DFT results

Task: estimate the transition-state theory on r²SCAN+rVV10 result for the reaction WF6 → WF5* + F* (opening one of the surface's Si-O bonds) on methyl-functionalized amorphous SiO$_2$ (model of SiOCH) with 2.8 Si-CH$_3$/nm² and 1.4 OH/nm² (surface cell area 1.45 nm², p = 10 Pa) (remark: this method missed its lab check on sticking probabilities; one patch of a glass that a learned potential made; the slab may have a lower form; with estimated vibrations).
Answer: log10 A (s⁻¹), reaction from the adsorbed state, 250 °C 11.2 and decadic logarithm of the rate coefficient in s⁻¹ for reaction out of the adsorbed state at 250 °C 2.0